Simulation summary

According to r2SCAN+rVV10, monoclinic ordered Hf₀.₅Ti₀.₅Se₂ (C2/m) (at the lattice parameters of HfSnSe₄) has a mean nearest-neighbor separation of 2.625 angstrom and a mean bond length between the Ti site and its 6 nearest neighbours of 2.614 angstrom.
According to HSE06+D3, rhombohedral GaS (R3̄m) (applied [112̄0]–[0001] shear of +1.5%) has a mean nearest-neighbor separation of 2.329 angstrom, a distance from sulfur to the closest atom in its first coordination shell of 2.329 angstrom and a distance from S to its farthest first-shell neighbor of 2.330 angstrom.
According to r2SCAN+rVV10, orthorhombic GeSe (Pnma) (at the lattice parameters of SnSe) has a mean nearest-neighbor separation of 2.530 angstrom and a mean bond length between the Ge site and its 3 nearest neighbours of 2.611 angstrom.
At the DFT-r2SCAN level, trigonal C₃Ta₄V₂ (P3m1) (at the lattice parameters of Ta₄Nb₂C₃) shows a mean nearest-neighbor separation of 2.166 angstrom and a mean bond length between the V site and its 3 nearest neighbours of 2.109 angstrom.
According to DFT-r2SCAN, cubic InSbSn (F4̄3m) (at the lattice parameters of AgSnSb) has a mean nearest-neighbor separation of 2.948 angstrom and a mean bond length between the In site and its 8 nearest neighbours of 2.948 angstrom.
According to DFT-HSE06, orthorhombic Cu₂RbS₄V (Ama2) (applied [100]–[010] shear of +2.25%) has a mean nearest-neighbor separation of 2.354 angstrom and a distance from rubidium to the closest atom in its first coordination shell of 3.447 angstrom.
According to DFT-r2SCAN, rhombohedral BaC₂MgO₆ (R3̄) (at the lattice parameters of SrMgC₂O₆) has a mean nearest-neighbor separation of 1.500 angstrom and a mean bond length between the Ba site and its 6 nearest neighbours of 2.782 angstrom.
At the DFT-r2SCAN level, AgAlO2 (P63/mmc) (+2.25% shear strain between [11-20] and [0001]) shows a mean nearest-neighbor separation of 1.965 angstrom, a distance from silver to the closest atom in its first coordination shell of 2.110 angstrom and a distance from Ag to its farthest first-shell neighbor of 2.110 angstrom.
At the HSE06+D3 level, hexagonal F (P6₃/m) (at a pressure of 1 GPa) shows a mean nearest-neighbor separation of 1.388 angstrom, a distance from fluorine to the closest atom in its first coordination shell of 1.388 angstrom and a distance from F to its farthest first-shell neighbor of 1.388 angstrom.
According to DFT-r2SCAN, orthorhombic As₃GaIn₃Sb (Amm2) (biaxially strained by +3.6% in the (100) plane, cell otherwise fixed) has a mean nearest-neighbor separation of 2.641 angstrom, a distance from indium to the closest atom in its first coordination shell of 2.690 angstrom and a distance from In to its farthest first-shell neighbor of 2.887 angstrom.
At the DFT-PBEsol level, rhombohedral N₂SrTa (R3̄m) (at the lattice parameters of CaTaN₂) shows a mean nearest-neighbor separation of 2.207 angstrom and a mean bond length between the Sr site and its 6 nearest neighbours of 2.454 angstrom.
At the DFT-HSE06 level, tetragonal GeO₄Zr (I4₁md) (at the lattice parameters of ZrPbO₄) shows a mean nearest-neighbor separation of 2.009 angstrom and a mean bond length between the Ge site and its 6 nearest neighbours of 2.058 angstrom.
At the DFT-r2SCAN level, orthorhombic CuSnSrZn₂ (Imm2) (at the lattice parameters of SrAuZn₂Sn) shows a mean nearest-neighbor separation of 2.750 angstrom and a mean bond length between the Cu site and its 5 nearest neighbours of 2.626 angstrom.
According to DFT-r2SCAN, cubic AgSiY₂ (Fm3̄m) (at the lattice parameters of La₂AgSi) has a mean nearest-neighbor separation of 3.258 angstrom and a mean bond length between the Y site and its 8 nearest neighbours of 3.258 angstrom.
At the DFT-r2SCAN level, orthorhombic GeO₄Ti (P2₁2₁2) (at the lattice parameters of SnGeO₄) shows a mean nearest-neighbor separation of 1.933 angstrom and a mean bond length between the Ti site and its 6 nearest neighbours of 2.005 angstrom.
At the DFT-r2SCAN level, tetragonal GaI₅K₄ (I4) (at the lattice parameters of Rb₄GaI₅) shows a mean nearest-neighbor separation of 3.468 angstrom and a mean bond length between the K site and its 6 nearest neighbours of 3.658 angstrom.
According to DFT-r2SCAN, tetragonal AgNb₅ (P4/mmm) (at the lattice parameters of Nb₅Cu) has a mean nearest-neighbor separation of 2.782 angstrom and a mean bond length between the Ag site and its 14 nearest neighbours of 3.001 angstrom.
At the r2SCAN+D3(BJ) level, AuYTe2 (R3m) (on the lattice of AgYTe2) shows a mean nearest-neighbor separation of 2.859 angstrom and a mean bond length between the Au site and its 3 nearest neighbours of 2.781 angstrom.
According to DFT-r2SCAN, WC-type NbN (P-6m2) (+2.4% shear strain between [11-20] and [0001]) has a mean nearest-neighbor separation of 2.208 angstrom, a distance from nitrogen to the closest atom in its first coordination shell of 2.208 angstrom and a distance from N to its farthest first-shell neighbor of 2.254 angstrom.
According to DFT-r2SCAN, AuPd (I41/amd) (on the lattice of AuCu) has a mean nearest-neighbor separation of 2.686 angstrom and a mean bond length between the Pd site and its 12 nearest neighbours of 2.748 angstrom.
According to DFT-r2SCAN, hexagonal CHf₂Mg (P6₃/mmc) (at the lattice parameters of MgTi₂C) has a mean nearest-neighbor separation of 2.402 angstrom and a mean bond length between the Hf site and its 3 nearest neighbours of 2.185 angstrom.
At the DFT-r2SCAN level, rhombohedral Mo₂O₆TiV (R3) (biaxially strained by +3.6% in the (0001) plane, cell otherwise fixed) (remark: doubtful: the cells may be in different spin or electronic states, so their differences needn't come from the stated change) shows a mean nearest-neighbor separation of 2.077 angstrom, a distance from oxygen to the closest atom in its first coordination shell of 2.052 angstrom and a distance from O to its farthest first-shell neighbor of 2.138 angstrom.
At the DFT-r2SCAN level, trigonal GaMg₂Pd₃ (P3̄m1) (at the lattice parameters of Mg₂Pd₃Sn) shows a mean nearest-neighbor separation of 2.722 angstrom and a mean bond length between the Ga site and its 8 nearest neighbours of 2.757 angstrom.
At the DFT-r2SCAN level, orthorhombic Al₆AsP₅ (Pmm2) (at the lattice parameters of Ga₆P₅As) shows a mean nearest-neighbor separation of 2.368 angstrom and a mean bond length between the Al site and its 4 nearest neighbours of 2.376 angstrom.